Calculated properties

HSE06 predicts that RaPbTeO6 [P312] has a calculated smallest valence-to-conduction band gap at the same k-point of 3.354 eV.